Calculated properties

tetragonal NaCaB₄C₄ (space group I422, #97) by r²SCAN => volume per atom 10.6 Å³ per atom